Simulation summary

chlorine-terminated Si(111) surface, reaction SiH4(g) + Cl* → SiH3* + HCl(g) (exchange with a surface group; the two bonds swap partners) at a surface Si atom, 1.15 nm² surface cell / transition-state theory on HSE06-D3(BJ)//r2SCAN+rVV10 with a ωB97M-V cluster correction (remark: not checked against measurements; a lower path may exist) / log10(r/s⁻¹) per free site from the gas at 1 Torr and 400 °C: -28.5 / log10(r/s⁻¹) per free site from the gas at 1 Torr and 600 °C: -21.2 / log10(r/s⁻¹) per free site from the gas at 1 Torr and 800 °C: -16.6 / log10(r/s⁻¹) per free site from the gas at 1 Torr and 1000 °C: -13.3